Simulation summary

We ran DFT (r2SCAN) on Mg on Ga's site with added H near the interface of amorphous Al2O3 on β-Ga2O3(-201) (depth 2.2 Å in β-Ga2O3 (from interface 1)) (remark: one site in one model; its depth differs with its charge; this method missed its lab check) and found that its bond length O-H (q = 0) is 0.975 Å, its harmonic ν(O-H) at charge state 0 is 3521 cm^-1, its anharmonic O-H stretch vibration wavenumber, q = 0 is 3283 cm^-1, its harmonic O-D bond-stretching wavenumber, charge state q = 0 is 2563 cm^-1 and its anharmonic ν(O-D), q = 0 is 2437 cm^-1.